DFT results

When a vanadium-on-tin substitution in β-NaFeO2-type magnesium tin nitride (1 in 8) is calculated with PBEsol+SOC, the total spin magnetic moment of the cell is 0.925 μB, the largest atomic spin magnetic moment is 0.720 μB and the largest magnitude of the atomic orbital moment μL is 0.015 μB. We ran r²SCAN on triclinic In7GaGeP7 (space group P1) (far pair) (remark: doubtful) and found that its total spin magnetic moment of the cell is 0.227 μB and its largest atomic spin magnetic moment is 0.068 μB. When a neutral arsenic-site vacancy (V_As) in tetragonal CsZn4P2As (space group P4/mmm) (32-atom cell) is calculated with GGA-PBEsol (remark: doubtful: the moment doesn't fit the electron count, so bands are partly filled on this k-mesh), the total spin magnetic moment of the cell is 0.669 μB and the largest atomic spin magnetic moment is 0.022 μB. When a ruthenium-on-rhodium substitution (Ru_Rh) in cubic K2NaRhF6 (space group Fm-3m) (1 in 4) is calculated with vdW-DF2, the total spin magnetic moment of the cell is 1 μB and the largest atomic spin magnetic moment is 0.800 μB. When a lithium-on-zinc substitution (Li_Zn) (site 2 of 4) in orthorhombic BeZn4Se3Te2 (space group Imm2) (1 in 12) is calculated with GGA-PBEsol (remark: doubtful), the total spin magnetic moment of the cell is 0.130 μB and the largest atomic spin magnetic moment is 0.019 μB. We ran BEEF-vdW on a carbon-on-oxygen substitution (C_O) (site 2 of 3) in monoclinic indium digermanate (7.14% C) and found that its total spin magnetic moment of the cell is 2 μB and its largest atomic spin magnetic moment is 0.790 μB. We ran DD-r²SCANH on a neutral magnesium-site vacancy (V_Mg) (next to 4 S) in trigonal MgZn2S2Se (space group P3m1) (48-atom cell) (remark: doubtful) and found that its total spin magnetic moment of the cell is 2 μB. When a neutral oxygen-site vacancy (V_O) (1-fold site) in orthorhombic iron(II) sulphate (space group Pnma) (48-atom cell) is calculated with GGA-PBEsol, the total spin magnetic moment of the cell is 32 μB and the largest atomic spin magnetic moment is 3.454 μB. When a lanthanum-on-barium substitution (La_Ba) in monoclinic BaSF (space group C2/m) (1 in 8) is calculated with GGA-PBEsol, the total spin magnetic moment of the cell is 1 μB and the largest atomic spin magnetic moment is 0.386 μB. When a lithium-on-tungsten substitution (Li_W) in 2H-tungsten(IV) sulfide (space group P63/mmc) (1 in 8) is calculated with rev-vdW-DF2 (remark: doubtful), the total spin magnetic moment of the cell is 0.407 μB and the largest atomic spin magnetic moment is 0.045 μB. When Te substituting for Br (site 2 of 2) in K2SrSnBr6 (space group R3) (8.33% Te) is calculated with mBEEF, the total spin magnetic moment of the cell is 1.001 μB and the largest atomic spin magnetic moment is 0.253 μB. When a cobalt-on-platinum substitution (Co_Pt) in Cu3Au-type PtCu3 (1 in 8) is calculated with HSE12s (remark: doubtful), the total spin magnetic moment of the cell is 1.99 μB.